DFT results

Within DFT (r2SCAN), FeGa<sub>12</sub>Y<sub>4</sub> in Im-3m, cubic is found to have an avg. Bader vol. (Y) of 15.4 Å^3, an avg. Bader vol. (Fe) of 14.9 Å^3 and an avg. Bader vol. (Ga) of 19.7 Å^3.

Within DFT (r2SCAN), Al<sub>5</sub>Pd<sub>13</sub> in C2/m, monoclinic is found to have an avg. Bader vol. (Pd) of 17.6 Å^3 and an avg. Bader vol. (Al) of 6.3 Å^3.

Ti2FeAl in P4/mmm was studied in DFT (r2SCAN), where its avg. Bader vol. (Ti) equals 11.3 Å^3, its avg. Bader vol. (Fe) equals 17.6 Å^3 and its avg. Bader vol. (Al) equals 19.2 Å^3.

MoTiV<sub>4</sub> in F-43m, cubic was studied in DFT (r2SCAN), where its avg. Bader vol. (Ti) equals 10.8 Å^3, its avg. Bader vol. (V) equals 13.6 Å^3 and its avg. Bader vol. (Mo) equals 20.9 Å^3.

Pd<sub>3</sub>TiZn in C2/m, monoclinic was studied in DFT (r2SCAN), where its avg. Bader vol. (Ti) equals 9.9 Å^3, its avg. Bader vol. (Pd) equals 17.2 Å^3 and its avg. Bader vol. (Zn) equals 11.7 Å^3.

Bi<sub>2</sub>CsGa<sub>2</sub> in I4/mmm, tetragonal was studied in r2SCAN+rVV10, where its avg. Bader vol. (Cs) equals 40.1 Å^3, its avg. Bader vol. (Ga) equals 22.9 Å^3 and its avg. Bader vol. (Bi) equals 42.4 Å^3.

Within DFT (r2SCAN), B<sub>2</sub>LaPt<sub>8</sub>Sr in P6/mmm, hexagonal is found to have an avg. Bader vol. (Sr) of 17.5 Å^3, an avg. Bader vol. (La) of 18.8 Å^3, an avg. Bader vol. (Pt) of 19.1 Å^3 and an avg. Bader vol. (B) of 6.3 Å^3.

Ga<sub>2</sub>La<sub>3</sub>Zn<sub>3</sub> in Cmcm, orthorhombic was studied in DFT (r2SCAN), where its avg. Bader vol. (La) equals 25.2 Å^3, its avg. Bader vol. (Zn) equals 22.2 Å^3 and its avg. Bader vol. (Ga) equals 23.7 Å^3.

Pb2BrCl3 in P3m1 was studied in r2SCAN+rVV10, where its avg. Bader vol. (Pb) equals 24.9 Å^3, its avg. Bader vol. (Br) equals 39.2 Å^3 and its avg. Bader vol. (Cl) equals 33.0 Å^3.

LaO<sub>4</sub>Ta in C2/c, monoclinic was studied in DFT (r2SCAN), where its avg. Bader vol. (La) equals 17.7 Å^3, its avg. Bader vol. (Ta) equals 9.8 Å^3 and its avg. Bader vol. (O) equals 13.9 Å^3.

O<sub>7</sub>PbRb<sub>2</sub>Si<sub>2</sub> in C2/c, monoclinic was studied in DFT (r2SCAN), where its avg. Bader vol. (Rb) equals 22.8 Å^3, its avg. Bader vol. (Pb) equals 13.3 Å^3, its avg. Bader vol. (Si) equals 2.9 Å^3 and its avg. Bader vol. (O) equals 15.5 Å^3.

Within r2SCAN+rVV10, CoCs<sub>2</sub>Pd<sub>2</sub>Se<sub>4</sub> in Fmmm, orthorhombic is found to have an avg. Bader vol. (Cs) of 36.6 Å^3, an avg. Bader vol. (Co) of 14.6 Å^3, an avg. Bader vol. (Pd) of 20.6 Å^3 and an avg. Bader vol. (Se) of 30.5 Å^3.

Bi<sub>3</sub>Mg<sub>2</sub>Ni<sub>3</sub>Ta in Cc, monoclinic was studied in DFT (r2SCAN), where its avg. Bader vol. (Mg) equals 6.3 Å^3, its avg. Bader vol. (Ta) equals 16.9 Å^3, its avg. Bader vol. (Ni) equals 17.9 Å^3 and its avg. Bader vol. (Bi) equals 30.5 Å^3.

AgSbZn in Aem2, orthorhombic was studied in DFT (r2SCAN), where its avg. Bader vol. (Ag) equals 23.3 Å^3, its avg. Bader vol. (Zn) equals 16.2 Å^3 and its avg. Bader vol. (Sb) equals 29.9 Å^3.

ordered BaTe<sub>0.75</sub>S<sub>0.25</sub> in P2/c, monoclinic was studied in r2SCAN+rVV10, where its avg. Bader vol. (Ba) equals 29.4 Å^3, its avg. Bader vol. (Te) equals 54.7 Å^3 and its avg. Bader vol. (S) equals 41.8 Å^3.

Within DFT (r2SCAN), CrGaPt in Cm, monoclinic is found to have an avg. Bader vol. (Cr) of 11.2 Å^3, an avg. Bader vol. (Pt) of 20.0 Å^3 and an avg. Bader vol. (Ga) of 12.5 Å^3.